First-principles data

r²SCAN molecular dynamics run on F-Si(100)(2×1) with one Si-F bond on each dimer atom, one impact of a neutral 25 eV Ne atom, incidence normal to the surface, impact site 0.1 Å from the uppermost Si atom, passing 0.59 Å from F sitting 1.5 Å above the top and 0.10 Å from Si sitting at the top, target at 0 K (remark: one trajectory, not a mean) finished: end-of-run kinetic energy of the non-escaping atoms at t = 447 fs = 5.61 eV, increase in potential energy at the end of the 447 fs run = 8.45 eV, energy transferred to the surrounding solid, modelled by damping, over the full 447 fs trajectory = 9.73 eV